Simulation summary

Calculations on luzonite-type In0.25Ga0.75N with DFT-HSE06 yield a ΔE_f of -0.35 eV/atom. Calculations on the (10-1) surface of AgC3O3N2H3S [P21/c] with r2SCAN+rVV10 yield a semilocal EA of 2.85 eV and a semilocal ionization energy of 6.47 eV. Calculations on AlPtCa [Pnma] with DFT-r2SCAN yield a formation energy of the most stable exchange antisite pair of 1.58 eV. With DFT-r2SCAN, we obtain for a (310)-oriented ZnHf surface [Pm-3m] a workfunction of 3.96 eV. With r2SCAN+rVV10, we obtain for Ga2La4O [I4/mmm] a D_calc of 6.15 g/cm^3, an energy relative to competing phases of 77 meV atom⁻¹, a cohesive energy (E_coh) of 4.93 eV/atom and a DOS at E_F of 0.63 per eV per atom. Calculations on CaB2C6 [Fmm2] with DFT-r2SCAN yield a mean atomic volume of 11.4 Å³/atom. With DFT-r2SCAN, we obtain for the point defect Va_Al^{0} in AlCr3C2 [P-6m2] (Al-rich) a formation energy E_f of 2.48 eV. Calculations on Ba2Sb2O7 [Imma] with r2SCAN for the defects, against the other code's G0W0 band edges yield a p-type pinning level above the G0W0 valence band edge of 1.39 eV and an n-type doping limit below the G0W0 CBM of -0.61 eV. Experiment gives Sn (I41/amd) a work function of 4.3 eV (clean surface). With DFT-r2SCAN, we obtain for a (111)-oriented fcc tin surface a workfunction of 4.10 eV. Calculations on the point defect Va_Mo^{0} in orthorhombic gadolinium molybdate with DFT-r2SCAN yield a total magnetic moment change ΔM upon vacancy formation of 0.00 Bohr magnetons. Calculations on Zr5Ge3 [P63/mcm] with DFT-r2SCAN yield a shear modulus G of 80 GPa and an E of 198 GPa. Calculations on AlTh2C2 [I4/mmm] with r2SCAN+rVV10 yield a shear modulus G of 87 GPa and an E of 212 GPa. Calculations on nickel orthotitanate [Fd-3m] with DFT-r2SCAN yield a bulk modulus of 200 GPa. With DFT-r2SCAN, we obtain for the (0001) surface of Zr3AlC2 MAX phase [P63/mmc] an energy of hydrogen adsorption with the regularized-restored SCAN (r²SCAN) functional of -1.47 eV. With r2SCAN+rVV10, we obtain for Cd4HgSe4S [Imm2] a ΔE_f of -0.63 eV/atom. Calculations on a (101)-oriented BaLiN surface [P4_2/mmc] with DFT-r2SCAN yield a specific surface energy of 0.52 J m⁻². With DFT-r2SCAN, we obtain for the (001) surface of La12Ga20O47S [P1] a specific surface energy of 1.21 J m⁻². With DFT-r2SCAN, we obtain for YPtAs [P63/mmc] a shear modulus G of 49 GPa and an E of 129 GPa. With DFT-r2SCAN, we obtain for the (110) surface of Sm2Zr2O7 [Fd-3m] (remark: on (110), C next to Zr, H to O) a final-state energy E_FS for CH4 dissociation onto adjacent sites, with this calculation's XC functional of -1.20 eV. With the study of doping limits (r2SCAN+rVV10, against HSE06's band edges), we obtain for InCd2CuS4 [I-42m] an n-type doping limit below the conduction band minimum of 0.14 eV and a Fermi-level limit for hole doping, measured upward from the top of the valence band of 0.53 eV. Calculations on the point defect H_i in In2Zr6N [Fm-3m] with DFT-r2SCAN (remark: with a doubt in its output) yield a binding energy of a single interstitial H atom of 1.30 eV. Calculations on a (001)-oriented Li8As2Se surface [Immm] with r2SCAN+rVV10 yield a specific surface energy of 0.63 J m⁻². Calculations on LSAO [P2_12_12_1] with an estimate of Ce³⁺'s light (r2SCAN+U ΔSCF and a learned potential's force constants) yield an estimated ΔE_Stokes(Ce³⁺) of 0.34 eV and an estimated spectral width of each of the two luminescence bands of trivalent cerium at 300 K of 231 meV. With r2SCAN+rVV10, we obtain for TiMnSe4 [P2/m] a mean atomic volume of 21.7 Å³/atom. Calculations on Ni5La2B4 [C2/m] with DFT-r2SCAN yield a D_calc of 7.34 g/cm^3, an energy relative to competing phases of 3 meV atom⁻¹, a cohesive energy (E_coh) of 5.56 eV/atom and a DOS at E_F of 0.42 per eV per atom. With DFT-r2SCAN, we obtain for the point defect S_i in cubic TaSrO3 (remark: with one O atom pushed out of its site, with the framework broken) a binding energy of a single interstitial S atom of 0.16 eV. With r2SCAN+rVV10, we obtain for zirconium dichloride [P6_3/mmc] an E_exf per unit area of 16.3 meV/Å^2. With r2SCANh, we obtain for MnMg15S16 [Im-3m] a D_calc of 2.75 g/cm^3 and an energy relative to competing phases of 1 meV atom⁻¹. Calculations on a (10-13)-oriented ZnYGe surface [P6_3/mmc] with DFT-r2SCAN yield a specific surface energy of 1.31 J m⁻². Calculations on HfTlF5 [P2_1/c] with G0W0 with the Bethe-Salpeter equation (from r2SCAN) yield a computed optical band gap (G0W0-BSE) of 6.84 eV, an energy of the lowest-lying direct excitonic state at the G₀W₀+BSE level of 6.92 eV and a computed binding energy of the exciton associated with the optical gap of 0.92 eV. Calculations on Pb2Zr3S8 [C2/m] with DFT-r2SCAN yield a magnetic moment per atom of 0.00 μB per atom. Calculations on Te on N's site in SiN2 [Pa-3] with r2SCAN, against HSE06's band edges yield a donor level below the CBM of 2.86 eV, an acceptor energy level E_A measured from the top of the valence band of 3.87 eV and a deepest defect level measured from the nearest band edge of 2.86 eV.